Computed values

bare Pt(111), reaction TiCl3* → TiCl2* + Cl* (further dissociation; following TiCl4 → TiCl3* + Cl*; the grafted Ti is bonded to three Pt of the surface), 1.07 nm² cell | r2SCAN+rVV10 (remark: its electronic state is in doubt; the saddle covers only part of the step; the saddle may be that of another motion) | Bader charge of the reacting Ti atom at the transition state: 1.80 e | Bader charge of the reacting Cl atom at the transition state: -0.38 e